DFT results

At the ωB97M-V//ωB97X-D3(BJ) level, loss of SH⁺ from gaseous SiCl<sub>3</sub>(SH)⁺ to leave neutral SiCl<sub>3</sub> (remark: not checked against measurements) shows a dissociation energy at 0 K of 4.25 eV.